At the r²SCAN+rVV10 level, a two-dimensional crystal of V₃Te₂ (I4/mmm) (1L) shows an average DOS within approximately ±0.2 eV of the Fermi level of 0.692 states/eV per atom. According to BEEF-vdW, CuAgBiO₃ (Pc) (remark: doubtful: it includes the strain energy of another functional's geometry) has a ΔE_mix vs. Pc Ag₂BiO₃ and Pc Cu₂BiO₃ of 21.96 meV per atom.